Calculated properties

Crystal  Space group  Case  Method  Remark  Substitution energy [eV]
rhombohedral Na₃InCl₆  R-3  bromine at the chlorine position, substituted fraction x = 1/18  SCAN  doubtful: it includes the strain energy of another functional's geometry  0.4